First-principles data

HISS gives a (100) slab of CaPdAuGa2 intermetallic (space group P4/nmm, tetragonal) (6.3 Å thick film) (remark: doubtful) a N(E) within ~0.2 eV of E_F of 0.332 states/eV per atom.
PBEsol predicts that Zr2HfCN2(110) (space group I4/mmm, tetragonal) (4.6 Å thick film) has a N(E) within ~0.2 eV of E_F of 0.430 states/eV per atom.
HSE06 gives a (10-10) slab of HfCoAl intermetallic (space group P-62m, hexagonal) (11.8 Å thick film) a N(E) within ~0.2 eV of E_F of 0.567 states/eV per atom.
PBEsol predicts that a (010) film of TaW3 (about 9 Å thick ({110} on the underlying cubic axes), with Mo for the outermost Ta) (remark: doubtful) has a N(E) within ~0.2 eV of E_F of 0.707 states/eV per atom.
r2SCAN+rVV10 gives a (11-20) slab of RuRhCoAl3 intermetallic (space group P3m1, trigonal) (4.1 Å thick film) a N(E) within ~0.2 eV of E_F of 0.601 states/eV per atom, a spin polarization near the Fermi level of -15.66 % and a highest spin moment of any atom of 1.877 μB.
r2SCAN predicts that a (010) slab of La3Au2As4 (lanthanum gold arsenide) (~8 Å thick, indexed on the ordered crystal's axes) has a N(E) within ~0.2 eV of E_F of 0.276 states/eV per atom.
HSE12s gives the (100) surface of LaRhSn2 (space group Cmcm) (11.3 Å film) a N(E) within ~0.2 eV of E_F of 0.556 states/eV per atom.
r2SCAN gives ThCr2Si2-type Ir2GdSi2(100) (8.1 Å thick film) (remark: not the ground state) a N(E) within ~0.2 eV of E_F of 0.609 states/eV per atom, a spin polarization near the Fermi level of 8.63 % and a highest spin moment of any atom of 7.172 μB.
SG4 gives a (10-10) slab of CaBi intermetallic (space group P6_3/mmc, hexagonal) (8.4 Å thick film) (remark: doubtful) a N(E) within ~0.2 eV of E_F of 0.349 states/eV per atom.
HSE06 gives the (100) surface of Sn2SbSe4 (space group Fdd2) (3.5 Å film) a N(E) within ~0.2 eV of E_F of 0.228 states/eV per atom.
PBEsol gives CaCuBi intermetallic (space group P4/nmm, tetragonal) a N(E) within ~0.2 eV of E_F of 0.152 states/eV per atom, a Hill shear modulus of 23.95 GPa, a Hill-averaged Young's modulus of 61.93 GPa, an elastic modulus C11 of 91.15 GPa, an elastic modulus C12 of 20.71 GPa and an elastic modulus C13 of 36.04 GPa.
PBEsol gives a (110) slab of NbMoCr2C2 (niobium molybdenum chromium carbide) (space group P4mm, tetragonal) (6.5 Å thick film) a N(E) within ~0.2 eV of E_F of 0.828 states/eV per atom.